PET-MAD-S 1.6 (machine-learned potential) run on ordered Zr0.5Hf0.5N (space group P4/mmm), on the lattice of ZrTiN2 finished: shear modulus (VRH average) = 149.7 GPa, Hill-averaged Young's modulus = 386.7 GPa, second-order elastic constant C11 = 493.5 GPa, second-order elastic constant C12 = 317.9 GPa, second-order elastic constant C13 = 109.0 GPa, second-order elastic constant C33 = 724.7 GPa
PET-OMAD-S (machine-learned potential) run on wurtzite CdSe (space group P6_3mc), on the lattice of CdS (remark: without LO-TO splitting) finished: ω_max(Γ) = 231 cm^-1
TPSS run on Sr2RuTiO6 (space group P4/mmm) (remark: doubtful) finished: largest local spin magnetic moment μ_spin = 0.489 μB
DFT-PBEsol run on Li2VBiO6 (space group R3), +2% biaxial strain in the (0001) plane finished: a-axis length = 5.313 Å, c = 13.98 Å, volumetric mass density = 5.390 g/cm³, average nearest-neighbor distance = 1.941 Å, smallest first-neighbour distance of bismuth = 2.074 Å, largest Bi–ligand distance in the first coordination shell = 2.229 Å
PBE+D3(BJ) run on ordered Sr0.5Ca0.5Cd2Bi2 (space group P2/m), -1.5% biaxial strain in the (001) plane (remark: doubtful: the average over energy may be far from the value at the Fermi level itself, and can even change the other way) finished: electronic density of states near the Fermi level (within about 0.2 eV) = 0.057 states/eV per atom
DFT-PBEsol run on CaFe2OS2 (space group Pmmn) finished: electronic density of states near the Fermi level (within about 0.4 eV) = 0.663 states/eV per atom, spin polarization around the Fermi energy = 2.06 %, largest local spin magnetic moment μ_spin = 2.616 μB
LDA+U run on ordered Cd1.5Mg0.5GeO3 (space group P4mm) finished: cell volume per atom = 13.5 Å3/atom
DFT-PBEsol run on hcp Ag, +1.2% biaxial strain in the (10-10) plane (remark: doubtful) finished: E(ε) − E(0) = 2.442 meV per atom